Calculated properties

[r2SCAN meta-GGA] cesium magnesium manganese hydride (Cs2MgMnH6) [P-3m1, trigonal]: cesium electric field gradient (Vzz) = 7.44 ×10²¹ V/m², asymmetry parameter η of the Cs EFG tensor = 0.20, magnitude of the Cs quadrupole coupling constant = 0.617 MHz, highest NQR transition frequency for Cs = 0.132 MHz, magnesium electric field gradient (Vzz) = -4.27 ×10²¹ V/m², asymmetry parameter η of the Mg EFG tensor = 0.04
[r²SCAN+rVV10] C15H15I2NO4S2 [P-1, triclinic]: nitrogen electric field gradient (Vzz) = -11.3 ×10²¹ V/m², asymmetry parameter η of the N EFG tensor = 0.05, magnitude of the N quadrupole coupling constant = 5.59 MHz, highest NQR transition frequency for N = 4.27 MHz
[r2SCAN meta-GGA] strontium rhodium palladium silicide (SrRhPdSi2) [I-4m2, tetragonal]: palladium electric field gradient (Vzz) = 2.42 ×10²¹ V/m², asymmetry parameter η of the Pd EFG tensor = 0.00, magnitude of the Pd quadrupole coupling constant = 38.6 MHz, highest NQR transition frequency for Pd = 11.6 MHz, silicon electric field gradient (Vzz) = 1.84 ×10²¹ V/m², asymmetry parameter η of the Si EFG tensor = 0.94
[r2SCAN meta-GGA] scandium cobalt phosphide (ScCoP) [Pnma, orthorhombic]: scandium electric field gradient (Vzz) = -1.31 ×10²¹ V/m², asymmetry parameter η of the Sc EFG tensor = 0.51, magnitude of the Sc quadrupole coupling constant = 6.96 MHz, highest NQR transition frequency for Sc = 1.45 MHz, cobalt electric field gradient (Vzz) = 4.38 ×10²¹ V/m², asymmetry parameter η of the Co EFG tensor = 0.37